Formula; Space group; Functional; Result
La3Tl(110) slab; Pm-3m; r²SCAN; adsorption energy of whole CH4 in r2SCAN -0.20 eV
Cs3TiS3(010) slab; P-1; r²SCAN; surface energy 0.2 J/m2